Within r2SCAN+rVV10, F-43m BP(111)A on F-43m SiC(111)B, fit 3 (remark: not checked against measurements) is found to have a VBM of BP relative to SiC of 1.63 eV and a CBM of BP relative to SiC of 1.31 eV.